Nb$_2$IrCo in R$\bar{3}$m / MACE-MPA-0 (machine-learned potential) / ω$_{max}$(Γ) of the simulation cell 168.6 cm-1
TiV4W in F-43m / OFR2 / volume 14.1 Å³/atom